Calculated properties

[r2SCAN] Mn5Ni [Amm2], uniaxial [010] strain of +1%: longest distance from Mn to its first shell of neighbours = 2.501 Å, mean transverse strain = -0.330 %
[r2SCAN] MnRu3 [Pmmn], (001) plane strained biaxially by -2.4%: longest distance from Mn to its first shell of neighbours = 2.726 Å, strain normal to the (001) plane = 1.786 %